r2SCAN-D4//ωB97X-D3(BJ) gives gaseous IrMeF2⁺ (quartet, cation of: difluoro(methyl)iridium) (remark: the doublet is spin-contaminated, so the true gap may differ much) an electronic energy of the doublet relative to the quartet of 0.26 eV. ωB97M-V//ωB97X-D3(BJ) predicts that the dissociation of an isolated SiOBr molecule into SiBr and O⁻ upon capture of a free electron (remark: not checked against measurements) has a thermochemical threshold energy at 0 K of 4.10 eV. r2SCAN+rVV10 gives wz-GaN with a cation-site Lu concentration of 16.7% (zero stress, one Ga₄₀Lu₈N₄₈ special quasirandom structure (SQS)) (remark: not checked against measurements) an electromechanical coupling kt² of 4.9 %. RPBE on r2SCAN geometries predicts that vacancy-assisted Ag migration in trigonal W₂C (P3̄1m) (occupying the W lattice site, associated with a missing W atom) (remark: not checked against measurements; activation energies built on it missed their lab check) has a migration barrier (along [001]) of 3.24 eV, a upper bound on the migration barrier (in all three dimensions) of 3.32 eV and a top of the highest hop in which the guest moves (above the lowest guest-vacancy pair) of 2.45 eV. ωB97M-V//ωB97X-D3(BJ) predicts that the polar dissociation of an isolated MnOF₂ molecule to MnF₂⁺ and O⁻ by electron impact (remark: not checked against measurements; unsure, as CCSD(T) disagrees) has a thermochemical threshold energy at 0 K of 12.10 eV. HSE06 on r2SCAN geometries predicts that an O atom (of a hydroxyl; neighbours Ga at 1.92 Å (which has 5 O), Ga at 2.04 Å (5 O), In at 2.55 Å (6 O); H at 0.991 Å; 0.99 Å from the defect) at interstitial H (charge -1; as a hydroxyl; nearest metals Ga at 2.4 Å, Ga at 2.5 Å, In at 2.6 Å, Ga at 2.7 Å and In at 2.9 Å) in amorphous 1:4:1 indium-gallium-zinc oxide (remark: such values missed their lab check; a learned potential made the glass; metals trap two of the electrons, and in HSE06 such forms are almost never as stable as charge +1; includes a lasting rearrangement of the glass; the sign means little, as η is near 1) has a quadrupole coupling C_Q of ¹⁷O of 4.65 MHz and a field-gradient asymmetry η of 0.97. r2SCAN+rVV10//rev-vdW-DF2 predicts that the reaction N2H4* → 2 NH2* on Ir(111) precovered with 1.2 (MeCp) per nm² (in-plane cell area 1.61 nm²) (remark: the same calculation in rev-vdW-DF2 missed its lab check on clean surfaces' barriers) has an activation barrier from the adsorbed reactant of 0.34 eV and a reverse activation barrier from the separately adsorbed products of 1.55 eV. r2SCAN+rVV10 with its own Born charges and ε∞ predicts that SrHfO₃ (perovskite) (monodomain epitaxial (111) film, misfit strain +2%, P21/c symmetry, a ≤ b ≤ c in pseudocubic notation, at 0 K and constant strain) (remark: not checked against measurements) has a static permittivity along a of 29.6, a static permittivity along b of 29.6 and a static permittivity along c of 31.5. PBE0-D3(BJ)/SMD//B3LYP-D4 with no outer waters gives the aqueous conversion of [Co(HO2)(H2O)5]⁺ (octahedral, quartet, ligand bound by 1 O, protonated at O) to [Co(HO2)(H2O)4]⁺ (trigonal bipyramidal, quartet, ligand bound by 1 O, protonated at O) (balanced by liquid water; ligand, in any protonation state: peroxide) (remark: not checked against measurements) a standard Gibbs energy change at 25 °C of 4.7 kJ/mol. HSE06-D3(BJ)//r2SCAN+rVV10 predicts that the reaction O-H* + SiHCl3 → O-SiHCl2* + HCl (first ligand exchange) on amorphous InGaZnO₄ with a surface OH density of 6.9 nm⁻² (in-plane supercell area of 1.16 nm²) (remark: not checked against measurements; one patch of a glass that a learned potential made) has a reaction energy (from the separated reactants to the separated products) of -0.79 eV, a reaction energy (from the separated reactants to the separated products, at the best site found) of -0.93 eV, a reaction energy (from the separated reactants to the adsorbed products, before desorption) of -1.28 eV and a desorption energy of the gaseous product of 0.49 eV. r2SCAN on r2SCAN+rVV10 geometries predicts that an O atom (in ClMoO2; bonded to Mo; one of 2 alike) of the adsorbed product of the step Si-H* + MoO2Cl2 → Si-MoO2Cl* + HCl on Si₀.₅Ge₀.₅(100)-(2×1) with the dangling bond of every dimer atom saturated by one H (coverage 0.82 × 10¹⁴ cm⁻²) (remark: one random arrangement of the alloy; the product may have lower forms; less sure, as electrons probably drifted into a level that the hole pulls down) has a Bader charge of O (with the core hole, counting its charge) of -0.57 e and an adsorbate's gain of Bader electrons with the core hole (which overstates the charge transfer) of 0.63. r2SCAN with semicore states predicts that an O atom (bonded to 3 Ga and 1 Zn at 1.93 to 2.09 Å) in amorphous 1:3:2 indium-gallium-zinc oxide (undefected host, quenched structure no. 2) (remark: such values missed their lab check; a learned potential made the glass; the sign means little, as η is near 1) has a quadrupole coupling C_Q of ¹⁷O of 1.64 MHz. GGA-PBEsol predicts that Ag on Al's site at the 1/2⟨110⟩ 60° dislocation in Al (Fm-3m) (Burgers vector 1/2⟨110⟩, line along ⟨110⟩, glide plane (111), one defect per 8.5 Å of line) has a distance from Ag to its nearest atom (in the bulk) of 2.84 Å and a Löwdin charge of Ag (in the bulk) of 0.83 e. PBE0-D3(BJ)//ωB97X-D3(BJ) predicts that the gas-phase dissociative electron attachment e⁻ + Co(CO)4 → Co(CO)3⁻ + CO (remark: not checked against measurements; the double hybrid and the other functionals disagree) has a thermochemical threshold energy at 0 K of -0.27 eV. r2SCAN-D4/SMD//B3LYP-D4 predicts that Ge-Si bond oxidation in an aqueous medium with HOCl as the oxidizing agent (SiGe represented by a GeH₂(SiH₃)-SiH₃ cluster) (extra explicit H2O: 3, etchant: 1 mol/L, mechanism: one-step oxidation) (remark: this method missed its lab check; the change with temperature is unreliable; ωB97M-V's barriers for Ge and SiGe are far above those from measured etch rates) has a log10 of the Eyring rate per bond in s⁻¹ (80 °C, 1 mol/L of etchant) of 1.5. LAK on r2SCAN geometries predicts that thallium-doped R3m InGaZnO₄ with a dopant concentration of 1.4×10²¹ cm⁻³ (11.1% of the indium sites) (Ga and Zn on separate crystal planes, periodically arranged neutral dopants, cell fixed to the undoped r2SCAN one, spin-orbit interaction omitted) (remark: the same calculation in HSE06 missed its lab check) has a calculated change in the band gap on doping (between the host-like band edges) of -0.143 eV. RPBE on rescaled r2SCAN geometries gives tetragonal Mo₂N (I4₁/amd) (remark: not checked against measurements) a bulk ballistic conductance per area at 300 K (along [100]) of 0.923 ×10¹⁵ S/m². r2SCAN+rVV10 predicts that the reaction Si-O + H2 → Si-H + H-O of one molecule with one Si-O bond in organosilicate glass (SiCOH) with CH2 as a quarter of its bridges (modelled as Si32C16O48H32) (at one 1.62 Å bond picked as typical, with the attacked Si bonded to 3 O and 1 C, and the leaving O to 2 Si at an angle of 138° to the bond) (remark: barely checked against measurements; the glass is a bond-switching model; probably about 0.2 eV too low, to judge by coupled cluster on molecules) has a transition-state energy (relative to the free gas and the empty glass) of 2.88 eV and an activation barrier (from the molecule's lowest state beside the bond) of 2.90 eV. scalar-relativistic r2SCAN gives the isolated neutral Kr–Bi diatomic system (lowest-energy state found, separate α and β spatial orbitals) an expectation value of S² (3.75 Å apart) of 3.75. r2SCAN + transition-state theory with r2SCAN vibrations gives Al3V (I4/mmm) (stoichiometric crystal, D022 structure) (remark: this method missed its lab check on diffusion in compounds; uses lower magnetic states in which it wasn't relaxed; a lower path may exist) a Arrhenius activation energy at 300 °C of the net-transport (not tracer) diffusivity of V (in the basal plane) of 4.21 eV, a log10 of the net-transport (not tracer) diffusivity of V in cm²/s at 100 °C (in the basal plane) of -57.0, a log10 of the net-transport (not tracer) diffusivity of V in cm²/s at 300 °C (in the basal plane) of -37.2, a log10 of the net-transport (not tracer) diffusivity of V in cm²/s at 400 °C (in the basal plane) of -31.7, a prefactor of the net-transport (not tracer) diffusivity of V (in the basal plane) of 0.7 cm²/s and an activation volume of the net-transport (not tracer) diffusivity of V (in the basal plane) of 1.61 atomic volumes. RPBE gives a pseudomorphic double layer of copper on the (0001) surface of cobalt (remark: the added element's arrangement is assumed) a work function of 4.67 eV. r2SCAN+rVV10 gives one Kr atom in a-SiCN:H (39 at.% H, Si₃₆N₂₂C₂₈H₅₄) (at the TS, bottleneck of one cell, d(center–nearest atom) = 1.34 Å in the unperturbed host, guest–host d_min = 2.40 Å for Kr···H) (remark: the glass is a bond-switching model) a harmonic wavenumber of the guest with the glass held still (highest mode) of 180 cm-1 and a harmonic wavenumber of the guest with the glass held still (2nd highest mode) of 140 cm-1. r2SCAN ΔSCF on r2SCAN+rVV10 geometries gives an F atom (bonded to C; F-C 1.36 Å; one of 4 alike) of intact adsorbed hexafluorobutadiene on hydroxylated monoclinic HfO2(-111), with 2.3 terminal OH and 2.3 bridging OH per nm² (coverage 0.76 per nm²) (remark: its lab check passed, but had no case like this; a bond of the surface opens) a core-level F 1s binding energy (from the vacuum level of the adsorbate-free surface, calibrated to one measured line) of 691.66 eV. optB88-vdW//rev-vdW-DF2 gives MoO₂I₂_ads → MoOI₂_ads + O_ads on silicon-terminated tetragonal MoSi₂(112) (remark: the same calculation in rev-vdW-DF2 missed its lab check; the surface itself rearranges) an activation barrier from the adsorbed reactant of 0.12 eV and an energy of the transition state relative to the gas-phase reactant of -3.16 eV.